Calculated properties

Crystal & Symmetry & Method & avg. Bader charge (Ba) [e] & avg. Bader charge (S) [e] & avg. Bader charge (O) [e] \\
\hline
BaS4O13 & No. 15 & r2SCAN & 1.79 & 3.92 & -1.34 \\